Ge2S5Sn2Te (P2_1) | GLLB-SC | electron effective mass 0.96 m0